Computed values

compound	space group	system	functional	remark	density of states within about 0.4 eV of the Fermi level [states/eV per atom]
CaSc4Se5	No. 12	-	HSE06	-	0.369
Al3CoSc2	No. 194	neutral antisite Co on the Sc sublattice, 36-atom supercell	HSE12s	doubtful: the cells may be in different spin or electronic states, so their differences needn't come from the stated change	0.426
CaMgSn	Pnma	Cd substituting for Mg, 25% Cd	r2SCAN	-	0.142
AgRuScY	No. 99	neutral B at an interstitial site, 32-atom supercell	PBEsol	-	0.602